DFT results

## gaseous MnBr3, name: manganese tribromide
CCSD(T)//ωB97X-D3(BJ) results
remark: not checked against measurements; spin-contaminated
vertical detachment energy of the anion: 5.29 eV

## gaseous Ru(dmae)2, name: bis(2-dimethylaminoethoxo)ruthenium
r²SCAN-D4//ωB97X-D3(BJ) results
remark: not checked against measurements
vertical detachment energy of the anion: 0.34 eV

## gaseous SiF3(OEt), name: ethoxytrifluorosilane
ωB97M-V//ωB97X-D3(BJ) results
remark: not checked against measurements; the ion is at best metastable
vertical detachment energy of the anion: 1.65 eV

## gaseous CoMe(CO)3, name: tricarbonyl(methyl)cobalt
B2GP-PLYP-D3(BJ)//ωB97X-D3(BJ) results
remark: not checked against measurements; spin-contaminated
vertical detachment energy of the anion: 1.91 eV

## gaseous Hf(OH), name: hydroxohafnium
PBE0-D3(BJ)//ωB97X-D3(BJ) results
remark: not checked against measurements; not a one-electron transition, so may not be a spectrum's first strong band; more diffuse functions might bind the anion more; the ion is at best metastable
vertical detachment energy of the anion: 0.17 eV

## gaseous CH2FCl, name: chlorofluoromethane
CCSD(T)//ωB97X-D3(BJ) results
remark: not checked against measurements; not a one-electron transition, so may not be a spectrum's first strong band
anion VDE (anion is a weakly bound complex of fragments): 3.91 eV

## gaseous CoO, name: cobalt monoxide
ωB97M-V//ωB97X-D3(BJ) results
remark: not checked against measurements; the double hybrid and the other functionals disagree; a ground state's spin is unsure
vertical detachment energy of the anion: 1.59 eV

## gaseous Rh(Me-amd)(CO), name: carbonyl(N,N'-dimethylacetamidinato)rhodium
r²SCAN-D4//ωB97X-D3(BJ) results
remark: not checked against measurements; lacks the spin-orbit correction
vertical detachment energy of the anion: 1.80 eV

## gaseous WOI, name: iodooxotungsten
CCSD(T)//ωB97X-D3(BJ) results
remark: not checked against measurements; a ground state's spin is unsure; probably a little low, as the bonds to iodine come out too short
vertical detachment energy of the anion: 1.96 eV

## gaseous AcOnBu, name: butyl acetate
ωB97M-V//ωB97X-D3(BJ) results
remark: not checked against measurements; spin-contaminated; not a one-electron transition, so may not be a spectrum's first strong band; the ion is at best metastable
anion VDE (anion is a weakly bound complex of fragments): 3.91 eV

## gaseous CH2, name: methylene
ωB97M-V//ωB97X-D3(BJ) results
remark: not checked against measurements; spin-contaminated
vertical detachment energy of the anion: 0.98 eV

## gaseous ReH2, name: rhenium dihydride
B2GP-PLYP-D3(BJ)//ωB97X-D3(BJ) results
remark: not checked against measurements
vertical detachment energy of the anion: 1.47 eV

## gaseous SiF3(OiPr), name: trifluoro(isopropoxy)silane
r²SCAN-D4//ωB97X-D3(BJ) results
remark: not checked against measurements; the ion is at best metastable
vertical detachment energy of the anion: 1.99 eV

## gaseous CuO2, name: copper dioxide
PBE0-D3(BJ)//ωB97X-D3(BJ) results
remark: not checked against measurements; the double hybrid and the other functionals disagree
vertical detachment energy of the anion: 3.23 eV

## gaseous MnH, name: manganese monohydride
B2GP-PLYP-D3(BJ)//ωB97X-D3(BJ) results
remark: not checked against measurements
vertical detachment energy of the anion: 0.70 eV

## gaseous ZrH2Cl, name: chlorodihydridozirconium
ωB97M-V//ωB97X-D3(BJ) results
remark: not checked against measurements; a ground state's spin is unsure
vertical detachment energy of the anion: 1.22 eV